Computed values

## LaPdCrO6 [P-31c]
r²SCAN results
net magnetization: 0.10 T